Within LAK on r²SCAN geometries, a Zn atom (bonded to 4 O; 3.35 Å from the defect) at interstitial H (charge +1; as a hydroxyl; nearest metals In at 2.7 Å, In at 2.8 Å, Zn at 2.9 Å, Zn at 2.9 Å and Ga at 3.1 Å) in In-Ga-Zn oxide (amorphous, 1:1:2 metal atomic ratio) (remark: such values missed their lab check; a learned potential made the glass) is found to have a quadrupole coupling C_Q of ⁶⁷Zn of -18.0 MHz.

5-atom Zn cluster on the clean buckled-dimer Si(100)-p(2×2) surface (lowest in energy among the heaped or upright isomers) was studied in r²SCAN+rVV10, where its shortest Zn-Zn distance within the cluster equals 2.47 Å, its shortest distance to a surface Si atom equals 2.37 Å, its net Bader charge on the cluster equals 0.68 e, its net Hirshfeld spin moment on the cluster equals 0.0 μB and its adhesion energy against the free cluster frozen in this shape (positive if bound) equals 7.20 eV.

Within LAK ΔSCF on r²SCAN geometries, a Zn atom (neighbours O at 1.85, 1.93, 2.05 and 2.09 Å; nearest metal Ga at 2.68 Å) in a-GaZnO (Ga:Zn = 2:1) (quenched sample no. 8, free of defects) (remark: not checked against measurements; a learned potential made the glass) is found to have a core-level Zn 2p binding-energy shift (relative to its element's mean in the defect-free film) of -0.17 eV.

An ordered monolayer of the carboxylic acid C7H5F9O2 (R-COOH → RCOO* + H*, R = 1H,1H,2H,2H-perfluorohexyl, H* on a surface anion) on pristine m-HfO₂(001) (1.9 molecules/nm², 1 per cell) was studied in BEEF-vdW on rev-vdW-DF2 geometries (remark: this kind of calculation missed its lab check; such changes were mostly too negative; the surface may rebuild to a lower form; includes a rearrangement of the surface), where its change in work function on coating (the step in the vacuum level, with no band bending) equals -0.19 eV.

W on In's site next to interstitial O in InGaZnO4 (P2/m) (with its cations ordered, on the In site with 6 O neighbours at a mean 2.19 Å, net spin 1 μB at charge +2 and 0 μB at charge +1, in a metastable form at charge +1) was studied in HISS (remark: one charge is never the lowest (negative U); such values missed their lab check), where its emission width at 0 K (electron capture at charge +2) equals 0.47 eV.

Within DD-r²SCAN + one-dimensional multiphonon theory with HSE06 coupling, the (C_Si + Ge_Si) complex in α-quartz O₂Si (total spin moment of 0 μB in the 0 charge state and 1 μB in the -1 charge state) (remark: one charge is never the lowest (negative U); one vibration describes it poorly; from an extrapolated curve; such values missed their lab check badly, and real capture can be far faster) is found to have a direct multiphonon capture cross-section at 300 K (electron capture at charge 0) of 2.9e-15 cm².

An ordered monolayer of the carboxylic acid C12H24O3 (R-COOH → RCOO* + ½ H2, R = 11-hydroxyundecyl) on bare Ni(111) (4.81 molecules per nm², 1 per cell) was studied in optB88-vdW on rev-vdW-DF2 geometries (remark: not checked against measurements; uncertain by about 0.2 μB), where its change in the ferromagnetic slab's spin moment on coating equals 0.2 μB per molecule.

Within rev-vdW-DF2, an ordered monolayer of the phosphonic acid C12H27O3P (R-PO(OH)2 → RPO3H* + ½ H2, R = dodecyl) on bare ZrN(100) (3.18 molecules per nm², 1 per cell) (remark: this kind of calculation missed its lab check) is found to have a monolayer thickness (from the uncoated surface's top atom to the molecules', not counting H) of 12.1 Å.

Within HSE06 on r²SCAN+rVV10 geometries, polar orthorhombic HfO₂ (space group Pca2_1) with 3.12% of the cations replaced by Mg and 3.12% by Mo (fully relaxed, one Hf₃₀MgMoO₆₄ SQS, uniform shift-across (SA) switching path through Pbcm, O passing through the cation planes) is found to have a calculated band gap (at the transition state) of 2.97 eV.

gaseous BCl2(NiPr2) (name: dichloro(diisopropylamino)borane) was studied in ωB97M-V//ωB97X-D3(BJ), where its N 2p share of the orbital emptied by vertical ionization equals 58 %, its C 2p share of the orbital emptied by vertical ionization equals 17 %, its Cl 3p share of the orbital emptied by vertical ionization equals 13 %, its B 2p share of the orbital emptied by vertical ionization equals 6 % and its root-mean-square radius of the orbital emptied by vertical ionization equals 1.8 Å.

An O atom (bonded to 1 In and 2 Ga at 1.85 to 2.16 Å) in amorphous In-Ga-Zn oxide (In:Ga:Zn = 2:3:1) (defect-free, quenched sample 7) was studied in LAK on r²SCAN geometries (remark: such values missed their lab check; a learned potential made the glass), where its quadrupole coupling C_Q of ¹⁷O equals 5.05 MHz.

An In atom (bonded to 5 O; 3.50 Å from the defect) at interstitial H (charge -1; as a hydroxyl; nearest metals Ga at 2.5 Å, In at 2.7 Å, In at 2.8 Å, In at 3.0 Å and In at 3.1 Å) in a-InGaO (In:Ga = 2:1) was studied in r²SCAN (remark: such values missed their lab check, which had only other elements; a learned potential made the glass; it may ionize in a larger cell; metals trap two of the electrons, and in HSE06 such forms are almost never as stable as charge +1; includes a lasting rearrangement of the glass), where its quadrupole coupling C_Q of ¹¹⁵In equals -246 MHz and its field-gradient asymmetry η equals 0.15.

Within PBEsol ΔSCF on r²SCAN+rVV10 geometries, a surface Ti atom (bonded to 5 O, and to Br of the adsorbate; 1.6 Å below the adsorbate-free surface's top heavy atom; one of 4 alike) beside intact adsorbed HfBr4 on OH-terminated anatase TiO₂(001) (4.7 terminal OH nm⁻²) (0.78 nm⁻² coverage) (remark: its lab check passed, but had no case like this; the real surface's full reconstruction is left out; less sure, as electrons probably drifted into a level that the hole pulls down; less sure for a transition metal in a compound) is found to have a core-level Ti 2p3/2 binding-energy shift (relative to the substrate's own line) of -0.47 eV.

the gas-phase protolysis Nb((CH3)3CN)(N(CH3)2)3 + CH3OH → Nb((CH3)3CN)(N(CH3)2)2(CH3O) + HN(CH3)2 was studied in transition-state theory with Eckart tunneling on r²SCAN-D4//ωB97X-D3(BJ) (remark: the same calculation in ωB97M-V missed its lab check on rates; overstated, as the saddle lies below the reactants), where its log10 of the rate constant in cm³ molecule⁻¹ s⁻¹ (100 °C, high-pressure limit) equals -10.9, its log10 of the rate constant in cm³ molecule⁻¹ s⁻¹ (200 °C, high-pressure limit) equals -11.8, its log10 of the rate constant in cm³ molecule⁻¹ s⁻¹ (300 °C, high-pressure limit) equals -12.2 and its log10 of the rate constant in cm³ molecule⁻¹ s⁻¹ (400 °C, high-pressure limit) equals -12.6.

Li on Be's site next to interstitial H in wurtzite BeO (P63mc) (in its lowest form at each charge) was studied in DD-r²SCAN (remark: not checked against measurements), where its lowest principal value of the elastic dipole (positive if it expands the crystal) (charge 0) equals 7.8 eV, its middle principal value of the elastic dipole (positive if it expands the crystal) (charge 0) equals 11.1 eV and its highest principal value of the elastic dipole (positive if it expands the crystal) (charge 0) equals 11.3 eV.

Within HSE06 + a hydrogenic model with r²SCAN's band mass, Hf on Pb's site in galena (PbS) (Fm-3m) (remark: spin-orbit coupling matters here, and is left out; less sure for a partly filled d or f shell; this method missed its lab check) is found to have a transition level above valence band (+2/+1) of 0.80 eV, a transition level below conduction band (+2/+1) of 0.00 eV, a transition level above valence band (+1/0) of 0.80 eV and a transition level below conduction band (+1/0) of 0.00 eV.

Within r²SCAN+rVV10, Nb adatom on free-standing O-doped 1H-MoSe₂ monolayer (one upper-face Se replaced by O) (transition state for permeation through the layer) (remark: the highest hop lies on one face, not in the crossing) is found to have a height above the sheet's mid-plane of -2.55 Å, a Bader charge of Nb of 1.05 e, a Hirshfeld moment of Nb of 1.40 μB, a net spin moment of 1 μB, a shortest Nb-Se distance of 2.34 Å and a shortest Nb-Mo distance of 2.66 Å.

An O atom (bonded to 1 H at 0.97 Å, 1 Zn at 2.15 Å and 2 In at 2.30 to 2.40 Å; bonded to the added H; 6.9 Å into the amorphous InGaZnO4 from the other interface) at an O vacancy with added 2 H (charge +2; 6.8 Å into the amorphous InGaZnO4 from the interface) in a stack of amorphous Al2O3 on amorphous InGaZnO4 was studied in HSE06 ΔSCF (remark: atoms' shifts narrowly missed their lab check; one small model of the interface; includes a wider rearrangement of the stack; atoms move off their sites), where its core-level O 1s binding-energy shift (relative to the same atom without the defect) equals 2.35 eV.

Within PBEsol on HSE06 geometries, the S_O defect in MgO (charge state +3, total spin 1/2, approximate point group C1) (remark: this charge is never the stable one) is found to have a net spin on all the Mg atoms of 0.03 electrons, a net spin on all the O atoms of 0.65 electrons and a net spin on all the S atoms of 0.32 electrons.

gaseous Hf(SiCl3)(NMe2)3⁺ (doublet, rearranged, cation of: tris(dimethylamido)(trichlorosilyl)hafnium) was studied in ωB97X-D3(BJ), where its Hirshfeld charge on the Hf atom equals 0.59 e and its Hirshfeld spin population on the Hf atom equals 0.00.

Within rev-vdW-DF2//r²SCAN+rVV10, the reaction H2(g) → H* + H* (dissociative adsorption; H goes to the In adatom and H to the In rest atom) at an adatom and the nearest rest atom (bare In and bare In) on InN(0001)-(2×2)-In_ad, clean surface (1.30 nm² simulation cell) (remark: r2SCAN+rVV10 missed its lab check on barriers; its electronic state is in doubt; the path was followed in a higher electronic state) is found to have a reverse barrier of 1.03 eV.

Vacancy-mediated rhodium diffusion in MoP (P-6m2) (substitutional on the Mo site, paired with V_Mo) was studied in RPBE on r²SCAN geometries (remark: not checked against measurements), where its solute-vacancy binding energy (positive if they attract) equals 0.24 eV.

gaseous nacnac (name: the neutral radical of the N,N'-dimethyl-2,4-pentanediiminato ligand) was studied in binary-encounter-Bethe (BEB) theory on G0W0 levels//ωB97X-D3(BJ) (remark: this method missed its lab check), where its peak total electron-impact ionization cross section equals 23.5 Å².

A Zn atom (bonded to 4 O; 2.75 Å from the defect) at an O vacancy (charge +2; the missing O was bonded to 2 In and 2 Zn; nearest metals In at 2.1 Å, Zn at 2.4 Å, In at 2.5 Å, Zn at 2.7 Å and Zn at 2.9 Å) in In-Ga-Zn oxide (amorphous, 5:1:3 metal atomic ratio) was studied in r²SCAN (remark: not checked against measurements; a learned potential made the glass; includes a lasting rearrangement of the glass; without the cell's charged background, about 0.2 eV higher per unit of positive charge; with the core hole its sign may differ), where its initial-state Zn 1s binding-energy shift (relative to its element's mean in the defect-free film) equals 0.11 eV and its initial-state Zn 1s binding-energy shift (relative to the same atom without the defect) equals 0.07 eV.

The Re_Ca defect in CaF₂ (Fm-3m) was studied in DD-RSH-CAM (remark: a charge may not be stable; a further charge may be stable), where its lowest stable charge equals -5 e.

Within r²SCAN ΔSCF on r²SCAN+rVV10 geometries, a surface Co atom (bonded to H and 9 Co; level with the adsorbate-free surface's top heavy atom; one of 2 alike) beside the adsorbed product of the step NMe2* → MeN=CH2* + H* (earlier: NMe2 is adsorbed alone) on bare Co(0001) (coverage 1.19 per nm²) (remark: its lab check passed, but had no case like this; the product may have lower forms; about the mean of a spin-split line) is found to have a core-level Co 2p3/2 binding-energy shift (relative to the substrate's own line) of -0.02 eV, an initial-state part of the Co 2p3/2 shift (relative to the substrate's own line) of -0.03 eV and a final-state (screening) part of the Co 2p3/2 shift (relative to the substrate's own line) of 0.01 eV.

Within rev-vdW-DF2, AlH₃(N(CH₃)₃)(ads) on Mo(110) at a preadsorbed O coverage of 10.7 nm⁻² (periodic surface cell of 1.12 square nanometres) (remark: the layer rearranges into a higher form than its reference, and a lower one may exist; an adsorbed state may be short-lived; it may split as it lands; the layer has a lower arrangement that the search missed) is found to have a net Bader charge on the adsorbate of 0.31 e, a work function change on adsorption of -2.11 eV and a highest harmonic wavenumber of the adsorbate of 3048 cm-1.

Within rev-vdW-DF2, an ordered monolayer of the carboxylic acid C9H18O2 (R-COOH → RCOO* + ½ H2, R = octyl) on clean Ir(111) (4.49 molecules/nm², 2 per cell) (remark: not checked against measurements) is found to have a work function of the uncoated surface of 5.79 eV.

Within r²SCAN, the (Be_In + P_In) complex in InP (charge 0, Cs symmetry, local vibrational mode: the 6th highest of 13 found about its light atoms, mostly of atoms other than the defect's Be and P, in a phonon gap) (remark: its lab check passed, but had no case like this; further local modes may be missing) is found to have a harmonic wavenumber of 278 cm-1.

Within harmonic transition-state theory on RPBE//rev-vdW-DF2, the dissociation of adsorbed Al(CH₃)Cl₂ into adsorbed AlCl₂ and CH₃ on the Al-terminated Ni₂Al₃(10-11) surface is found to have a log10 of the forward rate constant in s⁻¹ (200 °C) of 5.4, a log10 of the forward rate constant in s⁻¹ (300 °C) of 6.6, a log10 of the forward rate constant in s⁻¹ (400 °C) of 7.4, a log10 of the backward rate constant in s⁻¹ (300 °C, per site at unit coverages) of 7.9 and a log10 of the reaction probability per collision from the gas (300 °C) of 0.0.

Be on Si's site next to vanadium (V, which isn't a vacancy) on Si's site in 4H-SiC (P63mc) (4H polytype, charge 0, spin 1/2, on the hexagonal site of Si and the quasi-cubic site of Si, about C1 symmetry, nucleus: C with 1 Be at 1.82 Å and 3 Si at 1.85 to 1.87 Å, 3.19 Å from the atom with the most spin) was studied in PBEsol on HSE06 geometries, where its isotropic ¹³C hyperfine coupling a equals 11.2 MHz, its axial ¹³C hyperfine coupling b (A∥ = a + 2b) equals 8.93 MHz and its net spin on the atom (in its Voronoi cell) equals 0.085 electrons.

Within r²SCAN+rVV10, one Co adatom on strained Cu(110) (εxx = εyy = +3%) (remark: this method missed its lab check on metal adatoms; the adatom is metastable, as it's lower once it enters or rearranges the surface) is found to have an adsorption energy from the free atom (negative if bound) of -3.811 eV.